Calculated properties

According to r²SCAN, a neutral Ta vacancy in AlTaO4 in Pbcn (48-atom cell) has a net spin moment of the cell of 5 μB and a largest spin moment on one atom of 1.027 μB. At the r²SCAN level, AlBN2 in Pmc21 shows a lattice constant a of 2.824 Å, a lattice constant b of 5.003 Å and a lattice constant c of 4.555 Å. At the optB88-vdW level, the (100) surface of TaNbN2 in Imm2 (5.8 Å film) (remark: doubtful: it includes the strain energy of another functional's geometry) shows a surface energy of 3.53 J/m2. At the HSE level, a sheet of MnPS3 in C2/m (2 layers) (remark: not the ground state) shows an electron affinity of 4.34 eV. According to BLYP, a neutral tungsten antisite on the molybdenum site in MoWB in No. 156 (27-atom cell, from the pure elements) (remark: doubtful: it includes the strain energy of another functional's geometry) has a formation energy of 0.06 eV. At the GGA-PBEsol level, the (100) surface of PtCu5 in C2/m (10.5 Å film) shows a work function of 4.66 eV. At the GGA-PBEsol level, ordered Cs0.25Rb0.75F in No. 221 (remark: doubtful) shows a hole mass (harmonic mean over directions) of 1.579 m_e. At the PBE+D3(BJ) level, a neutral Sb-on-As antisite in Ga3As2Sb in Cm (30-atom cell, from the pure elements) (remark: doubtful: it includes the strain energy of another functional's geometry) shows a formation energy of 0.42 eV. At the GGA-PBE level, a (001)-oriented surface of rutile HfO2 (4.9 Å film) shows an electron affinity of 2.23 eV. Measurements on HfO2 (phase not stated) find an electron affinity of 2.7 eV. According to r²SCAN+rVV10, Sb substituting for Se (site 3 of 3) in HfTiSSe3 in P3m1 (1 in 12) (remark: doubtful: it includes the strain energy of another functional's geometry) has a substitution energy of 2.17 eV. At the r²SCAN level, a neutral titanium antisite on the aluminum site (13-fold site) in Al16Ir7Ti6 in No. 225 (29-atom cell) shows a mean outward shift of the defect site's first shell of neighbours of 0.013 Å and a largest shift of a host atom of 0.047 Å. According to PET-OMat-S (machine-learned potential), a neutral Nb vacancy in Li2TaNbO6 in R3 (40-atom cell, from the pure elements) has a formation energy of 16.44 eV.